Computed values

rhombohedral MgHg4S3Te2 [R3m] was studied in PBEsol, where its calculated E_g equals 0.00 eV. Pb2SnTiO6 [P4mm] was studied in HSE06, where its calculated E_g equals 3.43 eV.